Computed values

Q: What does DFT (r2SCAN) give for an O atom (bonded to 1 In, 1 Ga and 1 Zn; 3.05 Å from the defect) at interstitial H (charge -1; as H on metal; nearest metals Ga at 1.8 Å, In at 1.9 Å, Ga at 2.7 Å, Zn at 3.0 Å and In at 3.1 Å) in InGaZnO₄ in the amorphous state (remark: such values missed their lab check; a learned potential made the glass; usually not the lowest form at this charge)?
A: The ¹⁷O quadrupole coupling constant (C_Q) is 6.15 MHz and the quadrupolar asymmetry is 0.21.